Simulation summary

compound & symmetry & system & functional & remark & result \\
\hline
gas-phase ion-pair formation e⁻ + Al(allyl)2 → Al(allyl)⁺ (rearranged) + allyl⁻ + e⁻ & - & - & r2SCAN-D4//ωB97X-D3(BJ) & not checked against measurements & thermochemical threshold energy at 0 K 8.48 eV \\
gas-phase dissociation TiCl3(acac) → TiCl2(acac) + Cl & - & acac: acetylacetonato & B2GP-PLYP-D3(BJ)//ωB97X-D3(BJ) & not checked against measurements & bond dissociation energy at 0 K 3.25 eV \\
otherwise H-covered Si(110) & - & band of the wag of SiH2 bonded to Cl and Ge (one mode per cell) at the reacting site before the step SiH2Cl* → SiH* + HCl(g) (at two bonded surface atoms (Ge-SiH2Cl and Ge-H)), 1.3 nm² cell & rev-vdW-DF2 & not checked against measurements & infrared intensity (per cell, field normal to the surface) 100 km/mol \\
gas-phase dissociative ionization e⁻ + InMe(SiMe3) → InMe⁺ + SiMe3 + 2 e⁻ & - & - & PBE0-D3(BJ)//ωB97X-D3(BJ) & not checked against measurements & thermochemical threshold energy at 0 K 8.40 eV \\
a-SiO2 (4.1 OH/nm²) & - & reaction O-H* + SiH(NMe2)3 → O-SiH(NMe2)2* + HNMe2 (SiH(NMe2)3 = tris(dimethylamino)silane) at a full inhibitor layer of (dimethylamino)trimethylsilane (bound by SiMe3(NMe2) + H* → SiC3H9* + C2H7N; 2.8 per nm²), 1.45 nm² supercell & r2SCAN+rVV10 & an unconfirmed saddle; one patch of a glass that a learned potential made; the slab has a lower form & reacting H-N distance at the transition state 1.03 Å; reacting Si-O distance at the transition state 2.35 Å; reacting O-H distance at the transition state 1.96 Å; reacting Si-N distance at the transition state 1.88 Å \\
Si at the Σ17 (410)[001] symmetric tilt grain boundary in fcc Cu & - & taking the place of copper atoms, 3.79 solute atoms per square nanometre & PBEsol + Landauer transport & the same calculation in r2SCAN missed its lab check on pure metals' clean boundaries; may not be converged & specific resistance added to the clean boundary's 0.164 fΩ m²; specific resistance 0.292 fΩ m²; mean electron reflection probability 25.0 %; Landauer conductance per area 0.8543 ×10¹⁵ S/m² \\
free-standing (111) slab of polar orthorhombic (Pca21) Hf0.5Zr0.5O2 with 5 cation layers & - & polar axis [001], Hf planes alternating with Zr planes, adsorbed F⁻ (positive face) and F on O sites (negative face), each at a coverage of 2 per 45 Å² & r2SCAN+rVV10 & not checked against measurements; it may have no barrier to the lower form; only metastable & mean cation Bader charge in cation layer 1 (counted from the polarization's positive face) 2.66 e; mean cation Bader charge in cation layer 2 (counted from the polarization's positive face) 2.67 e; mean cation Bader charge in cation layer 3 (counted from the polarization's positive face) 2.67 e; mean cation Bader charge in cation layer 4 (counted from the polarization's positive face) 2.67 e; mean cation Bader charge in cation layer 5 (counted from the polarization's positive face) 2.65 e \\
CH3F adsorbed on OH-terminated amorphous HfO2 (6.7 OH nm⁻²) & - & 0.84 intact molecules per nm² & rev-vdW-DF2//r2SCAN+rVV10 & not checked against measurements; one small patch, and a learned potential made the glass & adsorption energy (negative if bound) -0.48 eV \\
β-Si3N4 & P6_3/m, no. 176 & H_i-Ti_Si complex, charge 0, Cs symmetry, local vibrational mode: the 3rd highest of 3, mostly of atoms other than the defect's H, in a phonon gap & r2SCAN & - & share of the mode's kinetic energy (on an N 1.03 Å from the defect's H) 0.51; share of the mode's kinetic energy (on a nearby Si, the higher in share of 2 such) 0.13; share of the mode's kinetic energy (on a nearby Si, the lower in share of 2 such) 0.12; share of the mode's kinetic energy (on the defect's H) 0.10 \\
Sc adatom on freestanding O-doped divacancy graphene with 4 O atoms substituted at the vacancy edge & - & at the site where it adsorbs & r2SCAN+rVV10 & this method missed its lab check & distance from the sheet's mid-plane 0.32 Å \\
rock salt Ga0.75Sc0.25N with O on 6.25% of the anion sites and compensating vacancies on 2.08% of the cation sites & - & stress-free, one quasi-random Ga35Sc12N45O3 cell & r2SCAN & not checked against measurements & lattice constant a 4.298 Å \\
TiO2 glass & - & one Ne atom, static geometry at the minimum-energy site of one simulation cell, centre 2.58 Å from the closest atom of the guest-free glass, closest contact Ne···O = 2.65 Å & r2SCAN+rVV10 & a learned potential made the glass & Bader charge of Ne -0.03 e; largest displacement of an atom of the glass 0.08 Å; strain energy of the glass 0.02 eV \\
a-Al2O3 (7.2 OH/nm²) & - & MoO2Cl2 adsorbed on a full inhibitor layer of 1,2,4-triazole (bound by triazole + OH* → C2H2N3* + H2O; 2.7 per nm²), less one molecule per cell,, 10 Pa gas pressure, 1.11 nm² cell & transition-state theory on r2SCAN+rVV10 & not checked against measurements; one patch of a glass that a learned potential made; the slab has a lower form; with estimated vibrations & log10 of the equilibrium fractional coverage by the intact molecule, ignoring reactions (400 °C) -2.2 \\
first transition state in the aqueous oxidation of the Si-Si bond of Si(SiH3)2(OH)-SiH3 (a cluster model of silicon) by H2O2 with F⁻ & - & 3 further explicit waters, etchant at 1 mol/L, its parts already together, multistep oxidation; at this point: Si-O forms and H transfer & B3LYP-D4/C-PCM & - & Si-Si distance (bond to the leaving group) 2.344 Å; magnitude of the imaginary frequency 293 cm-1 \\
gaseous HfEtCl3 & - & - & PBE0-D3(BJ) & - & dipole moment 1.42 D; HOMO energy -7.93 eV; computed HOMO-LUMO gap 6.26 eV; zero-point energy 175.7 kJ/mol; standard entropy at 298 K 429 J/(mol K); harmonic wavenumber of the strongest infrared band 388 cm-1 \\
bixbyite In2O3 & - & Ca_In defect, charge +1, spin 1, on the In site with 6 O at a mean 2.18 Å, about Ci symmetry, nucleus: In with 6 O at 2.14 to 2.20 Å, 2.15 Å from the atom with the most spin, mean of 2 alike & r2SCAN on HSE06 geometries & a lower, rearranged state exists; the isotropic part lacks core polarization & isotropic ¹¹⁵In hyperfine coupling a -75.8 MHz; axial ¹¹⁵In hyperfine coupling b (A∥ = a + 2b) -1.78 MHz \\
tetragonal intermetallic VAl3 & I4/mmm, no. 139 & (001) surface, D022 structure, 16.5 Å slab, relaxed in the 1×1 cell, cut between atomic planes 2.06 Å apart, with Al outermost on one side and V and Al on the other, on the side cut with V and Al outermost, for the V atom 0.23 Å below the outermost atom & r2SCAN & r2SCAN probably overstates the clean faces' magnetism & outward displacement from the bulk site -0.07 Å; lateral displacement from the bulk site 0.00 Å; Bader charge 0.02 e; shortest V-Al distance 2.656 Å; atomic magnetic moment 1.20 μB \\
CH3CCH3 adsorbed on W(110) & - & - & rev-vdW-DF2 & - & shortest bond from adsorbate C to surface W 2.20 Å; shortest bond from adsorbate H to surface W 1.95 Å; longest C-H bond length within the adsorbate 1.21 Å; longest C-C bond length within the adsorbate 1.53 Å \\
t-phase ZrO2 (P42/nmc) doped with 12.5% Sc (cation-site basis) and 6.25% F (anion-site basis) & - & no applied stress, one SQS realization with cell contents Zr28Sc4O60F4 & HSE06 & the same calculation in r2SCAN+rVV10 missed its lab check; the tetragonal cell is distorted, and is tetragonal only on average & mean static permittivity (at fixed strain) 32.7; lowest principal static permittivity (at fixed strain) 19.8; middle principal static permittivity (at fixed strain) 33.5; highest principal static permittivity (at fixed strain) 44.8 \\
gaseous Cu(CO)2⁻ & - & triplet, anion of: dicarbonylcopper & r2SCAN-D4//ωB97X-D3(BJ) & the singlet is spin-contaminated, so the true gap is probably about twice this & electronic energy of the singlet relative to the triplet 0.14 eV \\
SiH adsorbed on Co(0001) & - & surface cell area 0.85 nm² & rev-vdW-DF2 & - & work function (14.1 per nm²) 4.39 eV; mean Bader charge per adsorbate (14.1 per nm²) 0.23 e; work function (15.3 per nm²) 4.44 eV; mean Bader charge per adsorbate (15.3 per nm²) 0.21 e; work function (18.8 per nm²) 4.35 eV; mean Bader charge per adsorbate (18.8 per nm²) 0.13 e \\
perovskite-type SrHfO3 co-doped on the Hf sublattice with 1 Ga and 1 Ta per 8 formula units & - & lowest arrangement found, stress-free, space group P-1, pseudocubic axes a ≤ b ≤ c, single domain at 0 K and fixed strain & r2SCAN+rVV10 with PBEsol's Born charges and ε∞ & this method missed its lab check & lowest principal static permittivity 26.0; middle principal static permittivity 29.0; highest principal static permittivity 37.9 \\
N on O's site in amorphous Ga2O3 & - & at an O site originally bonded to Ga at 1.90 Å, Ga at 1.90 Å, Ga at 1.98 Å & HSE06 & a learned potential made the glass; not checked against measurements, and a related check on crystals missed; the RPA puts such levels lower in energy; one site in one model & transition level below conduction band (+1/-1) 1.96 eV \\
amorphous InGaZnO4 (cooled at 270 K/ps) & - & Zn atom (neighbours O at 1.92, 1.94 and 2.03 Å; H at 1.59 Å; nearest metal Zn at 2.82 Å; 1.59 Å from the defect) at interstitial H (charge -1; as H on metal; nearest metals Zn at 1.6 Å, In at 1.8 Å, Zn at 3.0 Å, Ga at 3.2 Å and In at 3.3 Å) & LAK on r2SCAN geometries & such values missed their lab check; a learned potential made the glass; usually not the lowest form at this charge; includes a lasting rearrangement of the glass & quadrupole coupling C_Q of ⁶⁷Zn 15.6 MHz; field-gradient asymmetry η 0.82 \\
solid-phase GeBr4 & - & molecular crystal, space group Pa-3, 8 formula units per primitive cell & rev-vdW-DF2 & this method missed its lab check on differences between like compounds & change in zero-point energy on sublimation -1.2 kJ/mol \\
macedonite (PbTiO3) & - & Si_i defect & HSE06 & a lower state may be missing; this method missed its lab check on levels & zero phonon line (hole capture at charge +3) 2.24 eV; relaxation energy (hole capture at charge +3) 0.93 eV; mean phonon energy (hole capture at charge +3) 55 meV; lower bound on the Huang Rhys factor (hole capture at charge +3) 17.0; classical barrier to nonradiative capture (hole capture at charge +3) 0.46 eV; emission peak if radiative (hole capture at charge +3) 1.31 eV \\
TiF4 on the Si/Ti-terminated C54 TiSi2(131) surface (a < b < c setting) & - & - & optB88-vdW//rev-vdW-DF2 & the same calculation in rev-vdW-DF2 missed its lab check on binding energies; some starts fell apart, so it may be short-lived & harmonic free energy of adsorption at 10 Pa (200 °C) -1.42 eV; harmonic free energy of adsorption at 10 Pa (300 °C) -1.17 eV; harmonic free energy of adsorption at 10 Pa (400 °C) -0.92 eV \\
gas-phase DI channel e⁻ + AlHBr → 2e⁻ + AlH⁺ + Br & - & - & CCSD(T)//ωB97X-D3(BJ) & not checked against measurements & thermochemical threshold energy at 0 K 11.19 eV \\
gas-phase reaction SbH2Br → SbH2 + Br & - & - & a collision-limit estimate on ωB97M-V//PBE0-D3(BJ) & not checked against measurements & log10 of an upper bound on the high-pressure rate constant in s⁻¹ (200 °C) -12.2; log10 of an upper bound on the high-pressure rate constant in s⁻¹ (300 °C) -7.3; log10 of an upper bound on the high-pressure rate constant in s⁻¹ (400 °C) -3.9 \\
the reaction Mo(Cp)* → Mo(cyclo[CCHCHCHCH])* + H* on Mo(110) & - & - & harmonic transition-state theory on optB88-vdW//rev-vdW-DF2 & the same calculation in rev-vdW-DF2 missed its lab check on barriers; the barrier may be too low, as DFT didn't follow the whole path & log10 of the forward rate constant in s⁻¹ (200 °C) 6.7; log10 of the forward rate constant in s⁻¹ (300 °C) 7.9; log10 of the forward rate constant in s⁻¹ (400 °C) 8.7; log10 of the backward rate constant in s⁻¹ (300 °C, per site at unit coverages) 4.4 \\
amorphous indium gallium zinc oxide with an atomic ratio of In:Ga:Zn = 1:1:4 & - & Zn atom (bonded to 4 O; 2.27 Å from the defect) at an O vacancy (charge +2; the missing O was bonded to 1 In, 1 Ga and 1 Zn; nearest metals Ga at 1.9 Å, In at 2.1 Å, Zn at 2.3 Å, Zn at 3.2 Å and Zn at 3.3 Å) & HSE06 on r2SCAN geometries & such values missed their lab check; a learned potential made the glass; includes a lasting rearrangement of the glass & quadrupole coupling C_Q of ⁶⁷Zn 17.6 MHz \\
aqueous-phase Ge-O bond scission by NH3 in the SiGe oxide model cluster Ge(OH)3-OSiH3 & - & associative pathway, 3 additional explicit waters, etchant concentration 1 mol/L & ωB97M-V/SMD//B3LYP-D4 & this method missed its lab check & Gibbs energy of the reactant complex relative to the separated reactants (25 °C) 28.9 kJ/mol; Gibbs energy of the first transition state relative to the separated reactants (Ge-N forms, 25 °C) 36.5 kJ/mol; Gibbs energy of the first intermediate relative to the separated reactants (adduct, 25 °C) 10.4 kJ/mol; Gibbs energy of the second transition state relative to the separated reactants (Ge-O forms, 25 °C) 30.7 kJ/mol; Gibbs energy of the second intermediate relative to the separated reactants (adduct, 25 °C) 28.9 kJ/mol; Gibbs energy of the third transition state relative to the separated reactants (2 H transfers, 25 °C) 66.0 kJ/mol \\